First-principles data

## LaSi2 (I41/amd, no. 141), native Si interstitial
PBEsol + dilute-defect thermodynamics results
remark: not checked against measurements
low-temperature effective formation energy at exact stoichiometry: 2.42 eV